compound, space group, method, remark, energy per atom referenced to the P6/mmm structure [meV per atom]
tungsten trisulfide, Pm-3m, r2SCAN, doubtful: it includes the strain energy of another functional's geometry, 47.66